Simulation summary

gas-phase dissociative ionization of the TiCl₄–pyridine complex to TiCl₄⁺, free neutral pyridine and 2 electrons, py: pyridine by ωB97M-V//ωB97X-D3(BJ) (remark: not checked against measurements) → thermodynamic energy threshold E_thr at 0 K 11.97 eV